## substrate-free HfO$_2$ film with a thickness of 8 cation layers, cut parallel to the (101) plane of the polar Pca21 crystal, ε$_{biaxial}$ = +1.5%, bare slab, polar axis ∥ [001]
one-shot HSE06 on r²SCAN+rVV10 orbitals and geometries results
remark: not checked against measurements; it may have no barrier to the lower form; only metastable; the k-mesh can miss a band edge
bulk-based EA of the positively polarized surface: 0.44 eV
E$_{vac}$ − E$_{CBM}$(bulk) at the negative polar face: 2.05 eV

## a free-standing (111) film of 2 cation layers cut from polar orthorhombic (Pca21) Hf0.5Zr0.5O2, polar axis c, Hf and Zr in alternate planes, with 4 H2O taken up on each face and 1 × (H⁺ taken off on the positive face and H⁺ added on the negative face) per 45 Å² cell
r²SCAN+rVV10 results
remark: not checked against measurements; some molecules are loosely bound and turn easily; sensitive to the arrangement of H; the k-mesh can miss a band edge
E$_{vac}$ − E$_{CBM}$(bulk) at the negative polar face: 0.86 eV